Calculated properties

wurtzite GaN, substitutional Ge on the Ga site complexed with substitutional Mg on the Ga site, charge 0, C1 symmetry, local vibrational mode: the highest of 4, mostly of atoms other than the defect's Mg by DFT-r2SCAN (remark: may lie within the host's longitudinal optical band) -> fraction of the mode's kinetic energy on one N atom 2.07 Å from the defect Mg atom 0.62, fraction of the mode's kinetic energy on one N atom 2.02 Å from the defect Mg atom 0.04, kinetic energy distribution (KED) fraction for one germanium atom in the vicinity of the defect 0.03